First-principles data

m-HfO2, complex formed by Ti incorporated on the Hf sublattice and N in an interstitial position, total magnetization (μB): 1 for q = 0, 0 for q = -1
functional: HISS
remark: one charge is never the lowest (negative U); such values missed their lab check
PL FWHM (0 K, electron capture, initial charge 0): 0.59 eV

C (Fd-3m), complex formed by a substitutional B atom and a vacancy, total magnetization (μB): 2 for q = -1, 1 for q = -2
functional: DD-r²SCAN
remark: the pair isn't bound at some charges; such values missed their lab check
PL FWHM (0 K, electron capture, initial charge -1): 0.24 eV
free-to-bound emission linewidth at 0 K (hole capture in charge state -2): 0.27 eV

diamond cubic Si, complex formed by a substitutional B atom and the Si self-interstitial, total magnetization (μB): 1 for q = 0, 0 for q = -1
functional: DFT-HSE06
remark: one charge is never the lowest (negative U); such values missed their lab check
free-to-bound emission linewidth at 0 K (hole capture in charge state -1): 0.16 eV

alpha-GaN, complex formed by Ca incorporated on the Ga sublattice and a missing Ga atom, total magnetization (μB): 2 for q = -2, 1 for q = -3
functional: DFT-HSE06
remark: one charge is never the lowest (negative U); the pair isn't bound at some charges; such values missed their lab check
PL FWHM (0 K, electron capture, initial charge -2): 0.41 eV
free-to-bound emission linewidth at 0 K (hole capture in charge state -3): 0.33 eV

4H-SiC (P63mc), interstitial C next to interstitial H, net spin 0 μB at charge +1 and 1 μB at charge 0
functional: DFT-r2SCAN
remark: such values missed their lab check
PL FWHM (0 K, electron capture, initial charge +1): 0.46 eV

A-La2O3, Co incorporated on the La sublattice, total magnetization (μB): 3 for q = -1, 2 for q = -2, metastable minimum for q = -2
functional: HISS
remark: it has rearranged away from the named sites; one vibration describes it poorly; the host also self-traps holes; such values missed their lab check
free-to-bound emission linewidth at 0 K (hole capture in charge state -2): 0.41 eV

wurtzite AlN, Tc incorporated on the Al sublattice, total magnetization (μB): 4 for q = 0, 5 for q = -1, metastable minimum for q = 0
functional: DD-r²SCAN
remark: such values missed their lab check
PL FWHM (0 K, electron capture, initial charge 0): 0.55 eV
free-to-bound emission linewidth at 0 K (hole capture in charge state -1): 0.52 eV